PBE0-D3(BJ)/SMD//B3LYP-D4 run on the aqueous cleavage of the Si-O bond of Si(OH)3-OGe(OH)3 (a cluster model of SiGe's oxide) by HF2⁻, 3 further explicit waters, etchant at 1 mol/L, associative path (remark: this method missed its lab check; the change with temperature is unreliable) finished: log₁₀(k_TST/s⁻¹) per bond (80 °C, [etchant] = 1 M) = 4.5
r²SCAN-D4/SMD//B3LYP-D4 run on attack of aqueous HF on SiH(SiH3)2–H (molecular model of Si) with Si–H bond rupture, 3 further explicit waters, etchant at 1 mol/L, associative path (remark: this method missed its lab check; the change with temperature is unreliable) finished: log₁₀(k_TST/s⁻¹) per bond (80 °C, [etchant] = 1 M) = -0.4
r²SCAN-D4/SMD//B3LYP-D4 run on the aqueous cleavage of the Si-Si bond of Si(OH)2F-SiH3 (a cluster model of silicon) by OH⁻, 3 further explicit waters, etchant at 1 mol/L, associative path (remark: this method missed its lab check; the change with temperature is unreliable) finished: log₁₀(k_TST/s⁻¹) per bond (80 °C, [etchant] = 1 M) = 5.8
PBE0-D3(BJ)/SMD//B3LYP-D4 run on the aqueous cleavage of the Si-O bond of Si(OH)3-OTi(OH)3 (a cluster model of a silicate of Ti) by HF2⁻, 3 further explicit waters, etchant at 1 mol/L, associative path (remark: this method missed its lab check; the change with temperature is unreliable; the metal has fewer neighbors than in many solids, so may react far more easily than its film; the metal may hold too few waters; forms with a further bridge, which can be much lower, were left out) finished: log₁₀(k_TST/s⁻¹) per bond (80 °C, [etchant] = 1 M) = 4.5
DLPNO-CCSD(T)/CBS//B3LYP-D4 plus ωB97M-V/SMD solvation run on the aqueous cleavage of the Si-Si bond of Si(SiH3)F2-SiH3 (a cluster model of silicon) by HF with HCl, 3 further explicit waters, etchant at 1 mol/L, its parts already together, associative path (remark: this method missed its lab check; the change with temperature is unreliable) finished: per-bond log10 TST rate (rate in s⁻¹) for 1 M preassociated etchant at T = 80 °C = -5.3
LC-ωPBE-D3(BJ)/SMD//B3LYP-D4 run on the aqueous cleavage of the Si-Si bond of Si(SiH3)F2-SiH3 (a cluster model of silicon) by H3PO4, 3 further explicit waters, etchant at 1 mol/L, associative path (remark: this method missed its lab check; the change with temperature is unreliable) finished: log₁₀(k_TST/s⁻¹) per bond (80 °C, [etchant] = 1 M) = -4.1, log₁₀(k_TST/s⁻¹) per bond (160 °C, [etchant] = 1 M) = -2.8
ωB97M-V/C-PCM//B3LYP-D4 run on aqueous cleavage of the Si-O bond of Si(OSi(OH)3)(OH)2-OSi(OH)3 (a cluster model of SiO2) by H3PO4, 3 further explicit waters, etchant at 1 mol/L, associative path (remark: this method missed its lab check; the change with temperature is unreliable) finished: log₁₀(k_TST/s⁻¹) per bond (80 °C, [etchant] = 1 M) = 0.7, log₁₀(k_TST/s⁻¹) per bond (160 °C, [etchant] = 1 M) = 0.6
PBE0-D3(BJ)/SMD//B3LYP-D4 run on hydrolytic cleavage of the indium–oxygen bond of the In2O3 model compound In(OH)2(H2O)-OIn(OH)2(H2O) by H3O⁺ in aqueous acid, 3 further explicit waters, etchant at 1 mol/L, hydrolysis (remark: this method missed its lab check; the change with temperature is unreliable; the metal has fewer neighbors than in many solids, so may react far more easily than its film; the metal may hold too few waters; ωB97M-V's barriers on metals are below measured ones; forms with a further bridge, which can be much lower, were left out) finished: log₁₀(k_TST/s⁻¹) per bond (80 °C, [etchant] = 1 M) = 6.1, log₁₀(k_TST/s⁻¹) per bond (160 °C, [etchant] = 1 M) = 7.3
LC-ωPBE-D3(BJ)/SMD//B3LYP-D4 run on In–As bond oxidation in InCl2(H2O)-AsH2 (InAs cluster model) by aqueous H2O2, 3 further explicit waters, etchant at 1 mol/L, multistep oxidation (remark: this method missed its lab check; the change with temperature is unreliable; B3LYP-D4 and ωB97M-V disagree, so the saddle may be misplaced; the metal has fewer neighbors than in many solids, so may react far more easily than its film; the metal may hold too few waters; ωB97M-V's barriers on metals are below measured ones) finished: log₁₀(k_TST/s⁻¹) per bond (80 °C, [etchant] = 1 M) = -8.0
r²SCAN-D4/SMD//B3LYP-D4 run on hydrolytic cleavage of the silicon–oxygen bond of the SiO2 model compound Si(OH)F2-OSiH3 by H3O⁺ in aqueous acid, 3 further explicit waters, etchant at 1 mol/L, associative path (remark: this method missed its lab check; the change with temperature is unreliable; probably too high, as the hydronium must stay beside the bond) finished: log₁₀(k_TST/s⁻¹) per bond (80 °C, [etchant] = 1 M) = 1.4, log₁₀(k_TST/s⁻¹) per bond (160 °C, [etchant] = 1 M) = 1.6
r²SCAN-D4/SMD//B3LYP-D4 run on Ga–Sb bond oxidation in GaCl2(H2O)-SbH2 (GaSb cluster model) by aqueous H2O2, 3 further explicit waters, etchant at 1 mol/L, multistep oxidation (remark: this method missed its lab check; the change with temperature is unreliable; B3LYP-D4 and ωB97M-V disagree, so the saddle may be misplaced; the metal has fewer neighbors than in many solids, so may react far more easily than its film; the metal may hold too few waters; ωB97M-V's barriers on metals are below measured ones) finished: log₁₀(k_TST/s⁻¹) per bond (80 °C, [etchant] = 1 M) = 4.1
LC-ωPBE-D3(BJ)/SMD//B3LYP-D4 run on reaction in water of the OH⁻ anion with the silicon nitride model compound Si(NH2)3-N(SiH3)2 to break the Si–N bond, 3 further explicit waters, etchant at 1 mol/L, associative path (remark: this method missed its lab check; the change with temperature is unreliable; ωB97M-V's Si-N barriers are far below those from measured etch rates) finished: log₁₀(k_TST/s⁻¹) per bond (80 °C, [etchant] = 1 M) = 1.2
LC-ωPBE-D3(BJ)/SMD//B3LYP-D4 run on splitting of the Si–N linkage of Si(OSiH3)2(OH)-NHSiH3 (a molecular model of silicon oxynitride) by the OH⁻ anion in aqueous media, 3 further explicit waters, etchant at 1 mol/L, associative path (remark: this method missed its lab check; the change with temperature is unreliable; ωB97M-V's Si-N barriers are far below those from measured etch rates) finished: log₁₀(k_TST/s⁻¹) per bond (80 °C, [etchant] = 1 M) = 4.6
r²SCAN-D4/SMD//B3LYP-D4 run on aqueous cleavage of the Sn-O bond of Sn(CH3)(OH)2-OSn(OH)2CH3 (a cluster model of a tin-oxo resist) by acetic acid, 3 further explicit waters, etchant at 1 mol/L, a path on which the metal first binds the new group (remark: this method missed its lab check; the change with temperature is unreliable; rough, as its top isn't a saddle; the metal has fewer neighbors than in many solids, so may react far more easily than its film; the metal may hold too few waters; ωB97M-V's barriers on metals are below measured ones; forms with a further bridge, which can be much lower, were left out) finished: log₁₀(k_TST/s⁻¹) per bond (80 °C, [etchant] = 1 M) = 9.4
r²SCAN-D4/SMD//B3LYP-D4 run on the aqueous cleavage of the Si-O bond of Si(OH)2(O⁻)-OSiH3 (a cluster model of SiO2 in an alkali) by water (helped by H3PO4), 3 further explicit waters, etchant at 1 mol/L, associative path (remark: this method missed its lab check; the change with temperature is unreliable) finished: log₁₀(k_TST/s⁻¹) per bond (80 °C, [etchant] = 1 M) = 3.7, log₁₀(k_TST/s⁻¹) per bond (160 °C, [etchant] = 1 M) = 5.4
r²SCAN-D4/SMD//B3LYP-D4 run on hydrolysis of the Si–N bond in the silicon nitride cluster model Si(NHSiH3)2(NH2)-NH2 by water in aqueous solution, 3 further explicit waters, in pure water, associative path (remark: this method missed its lab check; the change with temperature is unreliable; ωB97M-V's Si-N barriers are far below those from measured etch rates) finished: log₁₀(k_TST/s⁻¹) per bond (pure H₂O, 80 °C) = 1.2, log₁₀(k_TST/s⁻¹) per bond (pure H₂O, 160 °C) = 1.8